First-principles data

IrPd$_{5}$Mo$_{2}$ (Amm2) / r²SCAN / average distance from Pd to its 12 nearest neighbors 2.759 angstrom
Pd3RhCo6 (Amm2) / PBEsol / average distance from Pd to its 12 nearest neighbors 2.665 angstrom
Mo2PdIr5 (Amm2) / r²SCAN / average distance from Pd to its 12 nearest neighbors 2.735 angstrom